First-principles data

amorphous InGaZnO4 cooled from the melt at 3 K/ps, O atom (bonded to 1 In, 2 Ga and 1 Zn; 3.20 Å from the defect) at an O vacancy holding one H (charge +1; as H on metal; the missing O was bonded to 3 In; nearest metals In at 2.1 Å, In at 2.1 Å, In at 2.2 Å, Zn at 2.9 Å and Ga at 3.4 Å); LAK on r²SCAN geometries (remark: such values missed their lab check; a learned potential made the glass; the sign means little, as η is near 1); NQCC C_Q for ¹⁷O: 1.47 MHz
In-Ga-Zn oxide (amorphous, 1:1:2 metal atomic ratio), O atom (bonded to 2 In, 1 Ga and 1 Zn; 2.93 Å from the defect) at an O vacancy holding one H (charge -1; as H on metal; the missing O was bonded to 1 In, 1 Ga and 2 Zn; nearest metals Zn at 2.1 Å, In at 2.3 Å, Zn at 2.3 Å, Ga at 2.5 Å and Ga at 3.4 Å); LAK on r²SCAN geometries (remark: such values missed their lab check; a learned potential made the glass; metals trap two of the electrons, and in HSE06 such forms are almost never as stable as charge +1; includes a lasting rearrangement of the glass); NQCC C_Q for ¹⁷O: -3.67 MHz
In-Ga-Zn oxide (amorphous, 1:3:2 metal atomic ratio), O atom (bonded to 1 In, 1 Ga and 1 Zn; 2.96 Å from the defect) at an O vacancy (charge 0; the missing O was bonded to 3 Ga; nearest metals Ga at 1.4 Å, Ga at 1.7 Å, Ga at 1.9 Å, Zn at 3.5 Å and Zn at 3.5 Å); r²SCAN (remark: such values missed their lab check; a learned potential made the glass); NQCC C_Q for ¹⁷O: 4.65 MHz; η (EFG): 0.49
a-In-Ga-O (cation ratio In:Ga = 1:1), O atom (bonded to 2 In and 1 Ga; 3.25 Å from the defect) at interstitial H (charge -1; as a hydroxyl; nearest metals In at 2.7 Å, In at 2.7 Å, Ga at 2.9 Å, In at 3.0 Å and In at 3.0 Å); r²SCAN (remark: such values missed their lab check; a learned potential made the glass; metals trap two of the electrons, and in HSE06 such forms are almost never as stable as charge +1); NQCC C_Q for ¹⁷O: 5.25 MHz; η (EFG): 0.36